First-principles data

crystal  system  theory  remark  result
amorphous HfO₂ with 6.7 OH groups/nm²  Si atom (in SiH3; bonded to 3 H, and to O of the surface) of reacted SiH3Cl (split into SiH3 (on O) and Cl (on Hf)), θ = 0.84 nm⁻²  HSE06 ΔSCF on r²SCAN+rVV10 geometries  not checked against measurements; one small patch, and a learned potential made the glass; other products may be lower  Si 2p3/2 photoelectron binding-energy shift ΔE_b, taking Si bonded to 3 H and Cl in gaseous SiH₃Cl as zero -2.16 eV
hydroxylated α-cristobalite SiO₂(101) (single silanols, 4.9 OH/nm²)  Si atom (in H3O2Si; bonded to 2 H and O, and to O of the surface) of the adsorbed product of the step O-SiH3* + H2O2 → O-SiH2(OOH)* + H2 (earlier: SiH3(NiPr2) binds at O-H and loses NiPr2 as HNiPr2), θ = 0.61 nm⁻²  PBEsol ΔSCF on r²SCAN+rVV10 geometries  not checked against measurements; the product may have lower forms  Si 2p3/2 photoelectron binding-energy shift ΔE_b, taking Si bonded to 3 H and N in gaseous SiH₃(NiPr₂) as zero 1.27 eV